Task: estimate the DFT (PBEsol) result for the band of the rock of CH3 bonded to N (mixed with the rock of CH3 bonded to C; the lower in wavenumber of 2 such; 3 modes per cell) at the reacting site before the step O-H* + (O)2Hf(NEtMe)2* → (O)3Hf(NEtMe)* + HNEtMe (earlier: Hf(NEtMe)4 binds at O-H and loses NEtMe as HNEtMe, then the grafted group loses NEtMe as HNEtMe to another O-H) on amorphous SiO2 with 4.1 OH per nm² (1.5 nm² cell) (remark: not checked against measurements; one small patch, and a learned potential made the glass).
Answer: infrared intensity (per cell, field normal to the surface) 5.3 km/mol